With HSE06+D3, we obtain for CdAl$_{4}$Sb$_{4}$S (#82) a cell volume per atom of 26.8 Å³ per atom.